rVV10 run on orthorhombic plumbous oxide, biaxial ε∥ = +0.5%, (100) plane finished: elastic strain energy = 0.281 meV per atom, average in-plane stress (σxx + σyy)/2 (tensile > 0) = 0.445 GPa
GFN1-xTB (tight binding) run on aluminum monophosphide in P4₂/mnm, No. 136, biaxial ε∥ = +1.5%, (100) plane finished: elastic strain energy = 3.138 meV per atom, average in-plane stress (σxx + σyy)/2 (tensile > 0) = 1.528 GPa
GFN1-xTB (tight binding) run on zinc-blende InP in F-43m, +3.6% shear strain between [001] and [110] finished: elastic strain energy = 3.622 meV per atom, τ_shear = 1.213 GPa
PET-OMat-S (machine-learned potential) run on GaAlN2 in R3m, +2% biaxial strain in the (0001) plane finished: elastic strain energy = 11.79 meV per atom, average in-plane stress (σxx + σyy)/2 (tensile > 0) = 8.158 GPa